Ba2Li6In in P-3m1, No. 164 (-3% uniaxial strain parallel to [0001]) was studied in HISS, where its calculated electronic band gap equals 0.0 eV.

Within evGW@r2SCAN, Pb3SrTa2S9 in P-3m1, No. 164 is found to have a calculated electronic band gap of 1.6 eV.

Within DFT-HSE06, Ga4Al2PSb5 in P3m1, No. 156 is found to have a calculated electronic band gap of 0.5 eV.

Within PBEsol+D3(BJ), Al5As4P in I-4 is found to have a calculated electronic band gap of 1.4 eV.